Simulation summary

the reaction Mo(N(CH3)2)4(g) + 8/3 NH3(g) → Mo(s) + 10/3 N2(g) + 8 CH4(g); rev-vdW-DF2 (remark: this method missed its lab check, putting depositions too far uphill); reaction energy from total electronic energies: -3.58 eV; ΔG_rxn (200 °C, each gas at 1 bar): -9.31 eV; ΔG_rxn (300 °C, each gas at 1 bar): -10.35 eV; ΔG_rxn (400 °C, each gas at 1 bar): -11.38 eV